* isolated Al2O3(001) slab of 4 cation layers built from the θ phase (C2/m), indexed on a 11.8 × 2.9 × 5.6 Å cell, bare: HSE06 on r2SCAN+rVV10 geometries (remark: not checked against measurements) energy of the crystal that it was cut from relative to the bulk α (corundum, R-3c) phase 44.9 meV per cation